Computed values

[hybrid DFT (HSE06)] As2Cs5Sb2V2 (space group C2/m): calculated minimum vertical gap between the valence and conduction bands = 0.51 eV
[hybrid DFT (HSE06)] KLuTiO4 (space group P21/m): calculated minimum vertical gap between the valence and conduction bands = 4.07 eV, density ρ = 5.80 g cm⁻³